Task: estimate the optB88-vdW//rev-vdW-DF2 result for the surface reaction CC(O)CHC(CF$_{2}$)O* → CCCHC(CF$_{2}$)O* + O* over θ-CuAl$_{2}$(101) (Al/Cu termination) (remark: the same calculation in rev-vdW-DF2 missed its lab check).
Answer: activation energy (E$_{a}$) relative to the adsorbed reactant state 0.71 eV

Task: estimate the DFT-r2SCAN result for an O atom (of a hydroxyl; neighbours Ga at 2.02 Å (which has 6 O), Zn at 2.11 Å (3 O), Zn at 2.12 Å (4 O); H at 0.983 Å; 0.98 Å from the defect) at interstitial H (charge -1; as a hydroxyl; nearest metals Zn at 2.2 Å, Zn at 2.3 Å, Ga at 2.4 Å, Ga at 2.5 Å and Zn at 2.6 Å) in amorphous Ga-Zn oxide (Ga:Zn = 1:1) (remark: such values missed their lab check; a learned potential made the glass; metals trap two of the electrons; includes a lasting rearrangement of the glass; the sign means little, as η is near 1).
Answer: nuclear quadrupole coupling constant C_Q of ¹⁷O 5.08 MHz and quadrupolar asymmetry parameter η$_{Q}$ 0.85

Task: estimate the ωB97X-D3(BJ) result for the transition state of the gas-phase ligand exchange NbI5 + TiCl4 → NbClI4 + TiCl3I (singlet path, step 1 of 2).
Answer: interatomic distance R(Nb-I) for the bond cleaved during the reaction 2.66 Å, Nb-I Mayer bond order (bond broken by the reaction) 1.18, interatomic distance R(Ti-Cl) for the bond cleaved during the reaction 2.18 Å, Ti-Cl Mayer bond order (bond broken by the reaction) 1.04, r(Nb–Cl) for the bond made in the reaction 3.22 Å and Nb–Cl Mayer BO (bond made in the reaction) 0.18

Q: What does r2SCAN+rVV10 on rev-vdW-DF2 geometries give for an ordered monolayer of the thiol C12H23F3S (R-SH → RS* + ½ H2, R = 12,12,12-trifluorododecyl) on pristine Ta(110) (3.72 molecules per nm², 2 per cell) (remark: this kind of calculation missed its lab check; such changes were mostly too negative)?
A: The change in work function after coating (Δφ) is -1.32 eV.

Q: What does DD-PBE0 on HSE06 geometries give for Mo on the Ga site in hexagonal gallium(III) nitride (charge +2, spin 1/2, about Cs symmetry, nucleus: Ga with 4 N at 1.92 to 2.03 Å, 3.22 Å from the atom with the most spin, mean of 2 alike) (remark: the isotropic part lacks core polarization)?
A: The ⁶⁹Ga isotropic hyperfine coupling is 76.9 MHz and the dipolar hyperfine coupling T(⁶⁹Ga) (A∥ = A$_{iso}$ + 2T) is 4.81 MHz.

Q: What does binary-encounter-Bethe (BEB) theory on G0W0 levels//ωB97X-D3(BJ) give for gaseous BCl2(Me-amd) (name: dichloro(N,N'-dimethylacetamidinato)borane) (remark: not checked against measurements)?
A: The total cross section for ionization by electron impact at 10 eV is 0.134 Å², the total cross section for ionization by electron impact at 12 eV is 1.07 Å², the total cross section for ionization by electron impact at 15 eV is 3.51 Å², the total cross section for ionization by electron impact at 20 eV is 8.79 Å², the total cross section for ionization by electron impact at 30 eV is 16.5 Å² and the total cross section for ionization by electron impact at 50 eV is 22.8 Å².

Task: estimate the r2SCAN on HSE06 geometries result for Mg on Hf's site next to Zr on Hf's site in monoclinic HfO2 (P21/c) (charge -1, spin 1/2, about C1 symmetry, nucleus: Hf with 7 O at 2.04 to 2.23 Å, 2.23 Å from the atom with the most spin) (remark: this charge is never the stable one; the isotropic part lacks core polarization).
Answer: A$_{iso}$(¹⁷⁷Hf) -16.0 MHz and dipolar ¹⁷⁷Hf hyperfine coupling constant T (A∥ = a$_{iso}$ + 2T) -0.68 MHz

Task: estimate the LAK on r2SCAN geometries result for a Ga atom (bonded to 4 O; 3.80 Å from the defect) at an O vacancy holding one H (charge -1; as H on metal; the missing O was bonded to 1 In, 1 Ga and 2 Zn; nearest metals Ga at 1.7 Å, Zn at 1.9 Å, Zn at 1.9 Å, In at 2.6 Å and Ga at 3.2 Å) in amorphous In-Ga-Zn oxide (In:Ga:Zn = 4:2:3) (remark: such values missed their lab check; a learned potential made the glass; metals trap two of the electrons, and in HSE06 such forms are almost never as stable as charge +1).
Answer: C_Q(⁷¹Ga) 17.4 MHz

Task: estimate the RPBE on rescaled rev-vdW-DF2 geometries result for Cl adsorbed on Al/Ru-terminated RuAl(110) (1.3 Cl atoms/nm², most stable site) (remark: the same calculation in rev-vdW-DF2 missed its lab check on pure metals).
Answer: E$_{ads}$ (Cl, ref. HCl − ½ H$_{2}$ gas), negative if exothermic -0.97 eV

Q: What does DFT-r2SCAN give for H at an interstitial site in low-density amorphous InGaZnO$_{4}$, ρ = 5.24 g cm⁻³ (charge +1, as a hydroxyl whose O is bonded to Zn at 1.90 Å, In at 2.14 Å, with the next O 2.15 Å from H) (remark: a learned potential made the glass; this method's wavenumbers just missed their lab check)?
A: The ν_O-H (harmonic) is 3623 cm^-1, the O–H distance is 0.972 Å and the net atomic charge of H from Bader analysis is 0.62 e.

Task: estimate the DFT-HSE06 result for S on O's site next to a vacancy of O in beta-Ga2O3 (C2/m) (in its lowest form at each charge) (remark: its two charges lie on unlike sites or axes; not checked against measurements).
Answer: thermodynamic transition level ε(+2/0) relative to the valence band maximum at a hydrostatic volumetric strain of -1.5% 2.940 eV, thermodynamic transition level ε(+2/0) relative to the valence band maximum at a hydrostatic volumetric strain of +1.5% 3.086 eV, (+2/0) charge transition level above the VBM at -2% biaxial strain in the (001) plane 2.871 eV, (+2/0) charge transition level above the VBM at +2% biaxial strain in the (001) plane 3.079 eV, defect level E(+2/0) − E$_{v}$, uniaxially stressed along [100] to -1% strain 3.034 eV and defect level E(+2/0) − E$_{v}$, uniaxially stressed along [100] to +1% strain 2.990 eV

Q: What does r2SCAN+rVV10 give for a surface O atom (bonded to 2 Ti, and to Ti of the adsorbate; level with the adsorbate-free surface's top heavy atom; one of 2 alike) beside the adsorbed product of the step TiCl4 → TiCl3* + Cl* on bare rutile TiO2(110) (coverage 0.87 per nm²) (remark: the product may have lower forms)?
A: The distance from O to its nearest bonded Ti neighbour is 1.99 Å, the O-Ti bond length (max) is 2.04 Å and the surface–adsorbate O–Ti bond length is 1.89 Å.

Task: estimate the DFT-HSE06 result for a complex of Au on a lattice site and C at an interstitial site in c-elemental silicon (in its lowest form at each charge) (remark: the spin is unsure).
Answer: change in defect formation energy at -1.5% volumetric strain under hydrostatic deformation, charge state 0 64 meV, change in defect formation energy at +1.5% volumetric strain under hydrostatic deformation, charge state 0 -64 meV, ΔE$_{f}$ at -2% biaxial strain in the (001) plane, lowest-energy defect orientation, q = 0 -228 meV, ΔE$_{f}$ at +2% biaxial strain in the (001) plane, lowest-energy defect orientation, q = 0 -297 meV, formation energy at -1% strain under [110] uniaxial stress relative to the unstrained crystal, charge state 0, energetically most favourable orientation -97 meV and formation energy at +1% strain under [110] uniaxial stress relative to the unstrained crystal, charge state 0, energetically most favourable orientation -113 meV

Q: What does DFT-r2SCAN give for N_O with added F near the a-SiO$_{2}$/a-InGaZnO$_{4}$ interface (6.5 Å into the amorphous InGaZnO4 from interface 1) (remark: one site in one model; a metastable level in HSE06; the glass itself may hold the carrier; includes a wider rearrangement of the stack; an unsure charge correction; the same calculation in HSE06 missed its lab check)?
A: The E$_{t}$ − E$_{v}$ (+6/+5), a-InGaZnO$_{4}$ is 0.89 eV.

Task: estimate the r2SCAN+rVV10 result for CoCp(CO)2 adsorbed on Ir(111), with a quarter layer of O in fcc hollows (2×2) (coverage 0.98 per nm², intact) (remark: at best metastable, as a reacted form is lower in r2SCAN+rVV10; a bond of the surface opens).
Answer: surface deformation energy 0.80 eV, adsorbate deformation energy 2.40 eV and adsorbate-slab interaction energy, excluding deformation energies -5.75 eV

Q: What does r2SCAN+rVV10 give for the band of the O-H stretch of weakly hydrogen-bonded OH bonded to Si (the lower in wavenumber of 2 such; one mode per cell) at the reacting site after the step O-Hf(C5H5)(OH)2* + H2O → O-Hf(OH)3* + CpH (earlier: HfCp(NMe2)3 binds at O-H and loses NMe2 as HNMe2, then H2O replaces the grafted group's NMe2 with OH, releasing HNMe2 (twice)) on low-cristobalite SiO$_{2}$(101) (single-silanol coverage: 4.9 nm⁻²) (1.6 nm² cell) (remark: such values missed their lab check in r2SCAN+rVV10; the product may have lower forms; rough for a hydrogen-bonded group)?
A: The band position with Morse anharmonic correction is 3514 cm^-1.